{"compound": "F at the Σ13 (431)[-111] symmetric tilt grain boundary in fcc Cu", "system": "substituting for Cu, 3.07 solute atoms per nm²", "method": "LAK + Landauer transport", "remark": "the same calculation in r2SCAN missed its lab check on pure metals' clean boundaries; may not be converged", "Δγ_GB (specific resistance change from the clean GB) [fΩ m²]": 0.323, "resistance-area product [fΩ m²]": 0.470, "mean electron reflection probability [%]": 35.2, "Landauer conductance per unit cross-sectional area [×10¹⁵ S/m²]": 0.7482}
{"compound": "bcc-W Σ19 (116)[1-10] symmetric tilt grain boundary containing O", "system": "interstitial, 3.23 solute atoms/nm²", "method": "PBEsol with spin–orbit coupling + Landauer transport", "remark": "the same calculation in r2SCAN missed its lab check on pure metals' clean boundaries; the functionals differ widely on the added resistance; may not be converged", "Δγ_GB (specific resistance change from the clean GB) [fΩ m²]": 0.19, "resistance-area product [fΩ m²]": 1.61, "mean electron reflection probability [%]": 56.7, "Landauer conductance per unit cross-sectional area [×10¹⁵ S/m²]": 0.3515}
{"compound": "hcp Ru (20-21)[1-210] symmetrical tilt grain boundary containing F", "system": "occupying Ru lattice sites, 1.39 solutes per nm²", "method": "r2SCAN + Landauer transport", "remark": "this method missed its lab check on pure metals' clean boundaries; may not be converged", "Δγ_GB (specific resistance change from the clean GB) [fΩ m²]": 0.073, "resistance-area product [fΩ m²]": 0.539, "mean electron reflection probability [%]": 44.7, "Landauer conductance per unit cross-sectional area [×10¹⁵ S/m²]": 0.8300}
{"compound": "Sn impurity in a Σ3 [1-10](112) symmetric tilt boundary of FCC Ir", "system": "occupying Ir lattice sites, 5.52 solutes per nm²", "method": "LAK + Landauer transport", "remark": "the same calculation in r2SCAN missed its lab check on pure metals' clean boundaries; may not be converged", "Δγ_GB (specific resistance change from the clean GB) [fΩ m²]": 0.317, "resistance-area product [fΩ m²]": 0.920, "mean electron reflection probability [%]": 64.4, "Landauer conductance per unit cross-sectional area [×10¹⁵ S/m²]": 0.7001}
{"compound": "Sc-decorated bcc Mo Σ11(332)[1-10] symmetric tilt GB", "system": "occupying Mo lattice sites, 4.3 solutes per nm²", "method": "LAK + Landauer transport", "remark": "the same calculation in r2SCAN missed its lab check on pure metals' clean boundaries; may not be converged", "Δγ_GB (specific resistance change from the clean GB) [fΩ m²]": 0.023, "resistance-area product [fΩ m²]": 0.980, "mean electron reflection probability [%]": 53.1, "Landauer conductance per unit cross-sectional area [×10¹⁵ S/m²]": 0.5419}
{"compound": "W substituting for Sc at the Σ5 (310)[001] symmetric tilt grain boundary in L12 Al3Sc", "system": "solute concentration per unit boundary area: 0.95 nm⁻²", "method": "LAK + Landauer transport", "remark": "the same calculation in r2SCAN missed its lab check on pure metals' clean boundaries; may not be converged", "Δγ_GB (specific resistance change from the clean GB) [fΩ m²]": 0.1, "resistance-area product [fΩ m²]": 1.91, "mean electron reflection probability [%]": 52.4, "Landauer conductance per unit cross-sectional area [×10¹⁵ S/m²]": 0.2750}
{"compound": "Mg at the Σ7 (321)[-111] symmetric tilt grain boundary in fcc Rh", "system": "substituting for Rh, 1.23 solute atoms per nm²", "method": "LAK + Landauer transport", "remark": "the same calculation in r2SCAN missed its lab check on pure metals' clean boundaries; may not be converged", "Δγ_GB (specific resistance change from the clean GB) [fΩ m²]": 0.032, "resistance-area product [fΩ m²]": 0.526, "mean electron reflection probability [%]": 55.1, "Landauer conductance per unit cross-sectional area [×10¹⁵ S/m²]": 1.046}
{"compound": "Cu at the Σ19 (331)[1-10] symmetric tilt grain boundary in fcc Al", "system": "interstitial, 5.75 solute atoms/nm²", "method": "PBEsol + Landauer transport", "remark": "the same calculation in r2SCAN missed its lab check on pure metals' clean boundaries; may not be converged", "Δγ_GB (specific resistance change from the clean GB) [fΩ m²]": 0.083, "resistance-area product [fΩ m²]": 0.421, "mean electron reflection probability [%]": 38.0, "Landauer conductance per unit cross-sectional area [×10¹⁵ S/m²]": 0.9026}